DFT results

scalar-relativistic r2SCAN predicts that an isolated neutral C–Se atom pair (lowest electronic state found) has a highest occupied molecular orbital (HOMO) energy at r = 0.125 Å of -3.03 eV, a highest occupied molecular orbital (HOMO) energy at r = 0.15 Å of -2.97 eV, a highest occupied molecular orbital (HOMO) energy at r = 0.2 Å of -2.23 eV, a highest occupied molecular orbital (HOMO) energy at r = 0.25 Å of -2.61 eV, a highest occupied molecular orbital (HOMO) energy at r = 0.3 Å of -2.66 eV and a highest occupied molecular orbital (HOMO) energy at r = 0.35 Å of -2.69 eV.

scalar-relativistic r2SCAN gives an isolated neutral Ir–Tl atom pair (lowest electronic state found) a highest occupied molecular orbital (HOMO) energy at r = 1.6 Å of -4.94 eV, a highest occupied molecular orbital (HOMO) energy at r = 1.8 Å of -4.87 eV, a highest occupied molecular orbital (HOMO) energy at r = 2 Å of -4.80 eV, a highest occupied molecular orbital (HOMO) energy at r = 2.2 Å of -4.70 eV and a highest occupied molecular orbital (HOMO) energy at r = 2.4 Å of -4.87 eV.

scalar-relativistic r2SCAN gives an isolated neutral Cl–Ru atom pair (lowest electronic state found) a highest occupied molecular orbital (HOMO) energy at r = 1.2 Å of -4.83 eV, a highest occupied molecular orbital (HOMO) energy at r = 1.3 Å of -4.70 eV, a highest occupied molecular orbital (HOMO) energy at r = 1.4 Å of -4.39 eV, a highest occupied molecular orbital (HOMO) energy at r = 1.5 Å of -4.95 eV, a highest occupied molecular orbital (HOMO) energy at r = 1.6 Å of -4.87 eV and a highest occupied molecular orbital (HOMO) energy at r = 1.8 Å of -4.75 eV.

scalar-relativistic r2SCAN predicts that an isolated neutral Sc–Sr atom pair (lowest electronic state found) has a highest occupied molecular orbital (HOMO) energy at r = 2 Å of -2.21 eV, a highest occupied molecular orbital (HOMO) energy at r = 2.2 Å of -2.62 eV, a highest occupied molecular orbital (HOMO) energy at r = 2.4 Å of -2.60 eV, a highest occupied molecular orbital (HOMO) energy at r = 2.6 Å of -3.02 eV, a highest occupied molecular orbital (HOMO) energy at r = 2.8 Å of -3.08 eV and a highest occupied molecular orbital (HOMO) energy at r = 3 Å of -3.14 eV.

scalar-relativistic r2SCAN gives an isolated pair of neutral Ni and Bi atoms (lowest electronic state found) a highest occupied molecular orbital (HOMO) energy at r = 1.4 Å of -5.09 eV, a highest occupied molecular orbital (HOMO) energy at r = 1.5 Å of -4.83 eV, a highest occupied molecular orbital (HOMO) energy at r = 1.6 Å of -4.63 eV, a highest occupied molecular orbital (HOMO) energy at r = 1.8 Å of -4.48 eV, a highest occupied molecular orbital (HOMO) energy at r = 2 Å of -4.49 eV and a highest occupied molecular orbital (HOMO) energy at r = 2.2 Å of -5.02 eV.

scalar-relativistic r2SCAN predicts that an isolated neutral Te–Lu atom pair (lowest electronic state found) has a highest occupied molecular orbital (HOMO) energy at r = 0.4 Å of -3.57 eV, a highest occupied molecular orbital (HOMO) energy at r = 0.45 Å of -4.66 eV, a highest occupied molecular orbital (HOMO) energy at r = 0.5 Å of -4.76 eV, a highest occupied molecular orbital (HOMO) energy at r = 0.6 Å of -4.77 eV, a highest occupied molecular orbital (HOMO) energy at r = 0.7 Å of -4.85 eV and a highest occupied molecular orbital (HOMO) energy at r = 0.8 Å of -5.19 eV.

scalar-relativistic r2SCAN predicts that an isolated neutral Na–As atom pair (lowest electronic state found) has a highest occupied molecular orbital (HOMO) energy at r = 0.2 Å of -4.12 eV, a highest occupied molecular orbital (HOMO) energy at r = 0.25 Å of -3.77 eV, a highest occupied molecular orbital (HOMO) energy at r = 0.3 Å of -4.10 eV, a highest occupied molecular orbital (HOMO) energy at r = 0.35 Å of -4.92 eV, a highest occupied molecular orbital (HOMO) energy at r = 0.4 Å of -6.39 eV and a highest occupied molecular orbital (HOMO) energy at r = 0.45 Å of -5.98 eV.

scalar-relativistic r2SCAN gives an isolated neutral Ne–Cu atom pair (lowest electronic state found) a highest occupied molecular orbital (HOMO) energy at r = 0.15 Å of -1.62 eV, a highest occupied molecular orbital (HOMO) energy at r = 0.2 Å of -1.99 eV, a highest occupied molecular orbital (HOMO) energy at r = 0.25 Å of -2.12 eV, a highest occupied molecular orbital (HOMO) energy at r = 0.3 Å of -5.27 eV, a highest occupied molecular orbital (HOMO) energy at r = 0.35 Å of -4.63 eV and a highest occupied molecular orbital (HOMO) energy at r = 0.4 Å of -4.21 eV.